DFT results

Compound, Symmetry, Method, Density [g/cm³], Energy above competing phases [meV/atom], Cohesive energy [eV/atom]
Cs4Na2Tl2Pb7, P1, r2SCAN, 5.94, 21, 2.21